Simulation summary

## wurtzite GaN (space group P63mc), As on N's site next to P on N's site, charge +1, C1 symmetry, local vibrational mode: the 3rd highest of 3, mainly a stretch of Ga-P, in a phonon gap
r²SCAN results
kinetic energy distribution (KED) fraction for the P atom in the defect: 0.67
fraction of the mode's kinetic energy on a Ga atom 2.26 Å from the defect's P atom: 0.16
fraction of the mode's kinetic energy on a Ga atom 2.21 Å from the defect's P atom: 0.10
inclination to the c axis of the motion of the phosphorus atom in the defect: 81 °